Simulation summary

When trigonal Cd2 In2 O5 (P-3m1) is calculated with HSE06@PBE, the computed smallest direct gap is 1.747 eV.
When monoclinic Ag2 Pt3 (C2/m) is calculated with EAM (force field), the G_Hill is 60.80 GPa, the modulus of elasticity (Hill average) is 167.7 GPa, the VRH Poisson's ratio is 0.379, the longitudinal wave speed cL in a polycrystal is 4.208 km s⁻¹, the transverse sound velocity vt of the polycrystalline aggregate is 1.860 km s⁻¹ and the Debye characteristic temperature from elastic data is 252.7 K.
We ran r²SCAN on cubic Ag2 Mg1 (Fd-3m) (remark: doubtful: it includes the strain energy of another functional's geometry) and found that its formation energy from the elements is -0.03 eV per atom.
When a (110)-oriented surface of cubic BAs (F-43m) (t_film = 20.4 Å) is calculated with HSE06@PBE, the computed electronic band gap is 1.07 eV. In experiments on BAs (cubic, F-43m), the band gap is 2.1 eV (single crystal, (110) face, approximate, interior of cleaved surface, p-type, possible tip-induced band bending, scanning tunnelling spectroscopy).